formula & symmetry & system & method & remark & result \\
\hline
Li$_{2}$YScSeS$_{3}$ & Pm & - & PBEsol & doubtful & mean electron effective mass 0.48 m_e \\
ordered Sn$_{0.25}$Ge$_{0.75}$ & R3m & -0.5% equibiaxial strain in (0001) & r²SCAN & - & density of states within about 0.2 eV of the Fermi level 0.033 states/eV per atom; energy relative to the unstrained cell 0.569 meV/atom; mean in-plane stress, positive in tension -0.715 GPa \\
YAl3O6 & R3 & +1.5% uniaxial strain along [0001] & PET-OMAD-S (machine-learned potential) & - & energy relative to the unstrained cell 1.933 meV/atom; uniaxial stress, positive in tension 4.387 GPa \\
SrLiSb & P$\bar{6}$m2 & - & MVS & - & mean electron effective mass 0.62 m_e \\
CaPdNiP$_{2}$ & I$\bar{4}$m2 & [001] axis strained uniaxially by +2.4% & rSCAN & - & calculated band gap 0.00 eV \\
PdSe$_{2}$Br$_{2}$Cl$_{4}$ & P$\bar{1}$ & - & HISS+SOC & - & calculated band gap 3.06 eV \\
SrRhSn & P4/nmm & - & r²SCAN & - & phonon-limited resistivity at 300 K 36.2 μΩ cm \\
orthorhombic ZrMo$_{2}$O$_{8}$ & - & +1.6% equibiaxial strain in (001) & B1WC & - & calculated band gap 4.60 eV \\